Computed values

We ran HSE06-D3(BJ)//r²SCAN+rVV10 on the reaction O-WCl4* + NH3 → O-WCl3(NH2)* + HCl (co-reactant's ligand exchange; following O-H* + WCl5 → O-WCl4* + HCl; the grafted W is bonded to one O and one OH of the surface) on hydroxylated (101) surface of α-cristobalite SiO2, 4.9 OH nm⁻², all single silanols (1.63 nm² cell) (remark: not checked against measurements) and found that its adsorption energy before reaction (negative if bound) is -1.74 eV, its energy change on going from the separated reactants to the separated products is 0.03 eV, its E(separated products, best site found) − E(separated reactants) is 0.03 eV, its reaction energy to the adsorbed product state, referenced to the separated reactants, before desorption is -0.50 eV and its desorption energy of the gaseous product is 0.52 eV.
When the reaction O-H* + Zr(OMe)4 → O-Zr(OMe)3* + MeOH (first ligand exchange) on hydroxylated α-Al2O3(0001) (15.3 bridging OH nm⁻²) (1.37 nm² cell) is calculated with rev-vdW-DF2//r²SCAN+rVV10 (remark: not checked against measurements), the reactant adsorption energy (negative if bound) is -1.79 eV, the final-state energy with the by-product desorbed, referenced to the isolated reactants is -1.32 eV, the reaction energy at the best site found, after byproduct desorption and relative to the separated reactants is -1.40 eV, the ΔE_rxn from separated reactants to products still adsorbed on the surface is -2.06 eV and the desorption energy of the gas-phase product is 0.74 eV.
We ran RPBE//r²SCAN+rVV10 on the etch step (*GeCl)(*Si)2SiCl + HCl(g) → (*GeCl)(*Si)SiCl2 + *SiH (HCl breaking the Si-Si back bond) on dimerized Si0.5Ge0.5(100)-(2×1) with all dimer atoms singly capped by chlorine (at the Si that starts bonded to Cl at 2.05, Si at 2.34, Si at 2.36 and Ge at 2.47 Å, whose 2.36 Å bond breaks, 1.22 nm² cell) (remark: not checked against measurements; one random arrangement of the alloy) and found that its reactant adsorption energy (negative if bound) is 0.06 eV and its ΔE_rxn from isolated reactants to product is 0.72 eV.
When the reaction SiH(NMe2)3 → SiH(NMe2)2* + NMe2* (dissociative adsorption) on uncovered monoclinic HfO2(-111) (1.31 nm² cell) is calculated with HSE06-D3(BJ)//r²SCAN+rVV10 (remark: not checked against measurements), the adsorption energy before reaction (negative if bound) is -2.17 eV, the energy of reaction, from isolated reactants to product is -2.29 eV and the reaction energy for the lowest-energy site found, from separated reactants to product is -2.89 eV.
When the etch step (*Ge)2(*GeH)Ge• + NF3(g) → (*Ge)2(*GeH)GeF + NF2(g) (the dangling bond taking F from NF3) on Ge(100)-(2×1):H with one H per dimer atom (1.28 nm² cell) is calculated with HSE06-D3(BJ)//r²SCAN+rVV10 with a ωB97M-V cluster correction (remark: not checked against measurements), the reactant adsorption energy (negative if bound) is -0.13 eV, the ΣE(isolated products) − ΣE(isolated reactants) is -2.29 eV, the E(adsorbed products) − E(separated reactants) is -2.43 eV and the desorption energy of the gas-phase product is 0.15 eV.
When the etch step (*C)2(*CH)CH + NF2(g) → (*C)2(*CH)C• + NHF2(g) (NF2• taking H) on diamond(100)-(2×1):H, one H per dimer carbon atom (1.01 nm² cell) is calculated with r²SCAN+rVV10 (remark: not checked against measurements), the reactant adsorption energy (negative if bound) is -0.14 eV and the ΣE(isolated products) − ΣE(isolated reactants) is 1.32 eV.
We ran HSE06-D3(BJ)//r²SCAN+rVV10 with a CCSD(T) cluster correction on the etch step (*N)2(*NH)SiCl + H2O(g) → (*N)(*NH)SiCl(OH) + *NH (H2O breaking the Si-N back bond (to *N)) on β-Si3N4(0001) with 6.0 × 10¹⁴ Cl/cm² and 6.0 × 10¹⁴ NH/cm² (1.50 nm² cell) (remark: not checked against measurements) and found that its reactant adsorption energy (negative if bound) is -0.14 eV and its ΔE_rxn from isolated reactants to product is 0.62 eV.
We ran RPBE//r²SCAN+rVV10 on the etch step (*Si)2(*SiI)SiI + Cl(g) → (*Si)2SiICl + *SiI• (Cl• breaking the Si-Si dimer bond) on I-terminated Si(100)-(2×1), one I per dimer atom (1.18 nm² cell) (remark: not checked against measurements; includes the strain of a crowded layer; without the halogen atom's spin-orbit coupling) and found that its adsorption energy before reaction (negative if bound) is -0.77 eV.